Computed values

At the r2SCAN level, the fcc Ir Σ11 (113)[1-10] symmetric tilt GB with Al at the boundary (1.17 solutes per nm² of boundary) (remark: this method missed its lab check) shows a segregation energy from its most stable site in bulk Ir (negative if bound) (most stable site) of -0.21 eV.